Simulation summary

DFT-r2SCAN run on MgHgCdTe3 in P3m1, Al substituting for Hg (site 2 of 2), 1 in 6 finished: lattice constant a = 4.635 Å, lattice parameter c = 22.45 Å, avg. dopant–NN distance (4 neighbors) = 2.647 Å, relative change in volume per atom = -0.164 %